Calculated properties

monoclinic HfO2 (P21/c), interstitial B, net spin 0 μB at charge -1 and 1 μB at charge -2
functional: HISS + one-dimensional multiphonon theory with HSE06 coupling
remark: one charge is never the lowest (negative U); such values missed their lab check badly, and real capture can be far faster
electron capture cross-section σ_n at 300 K via direct multiphonon emission, defect charge q = -1 before capture: 2.6e-18 cm²